First-principles data

HSE06 ΔSCF on r2SCAN geometries run on amorphous InGaZnO4 of low density (4.75 g/cm³), O atom (neighbours Zn at 1.90 Å (which has 4 O), In at 2.07 Å (4 O), In at 2.08 Å (5 O); 2.93 Å from the defect) at interstitial H (charge -1; as H on metal; nearest metals In at 1.8 Å, Ga at 3.0 Å, Ga at 3.0 Å, In at 3.0 Å and Zn at 3.1 Å) (remark: not checked against measurements; a learned potential made the glass; usually not the lowest form at this charge; without the cell's charged background, about 0.2 eV higher per unit of positive charge) finished: O 1s core-level binding energy shift relative to the O average in the defect-free film = -0.61 eV